Computed values

With r2SCAN+rVV10, we obtain for a lone Pb adatom on an octahedrally coordinated (1T) PtSe2 monolayer (remark: may depend on the cell and k-mesh) a distance to the nearest Se atom (at its lowest site) of 2.87 Å, a height above the clean surface's outermost atom (at its lowest site) of 1.97 Å, a Bader charge (at its lowest site) of 0.75 e and a magnitude of its Hirshfeld spin moment (at its lowest site) of 0.24 μB.
With r2SCAN+rVV10, we obtain for a lone antimony adatom on monolayer MoSe2 a distance to the nearest Se atom (at its lowest site) of 3.50 Å, a height above the clean surface's outermost atom (at its lowest site) of 2.94 Å, a Bader charge (at its lowest site) of 0.09 e and a magnitude of its Hirshfeld spin moment (at its lowest site) of 2.56 μB.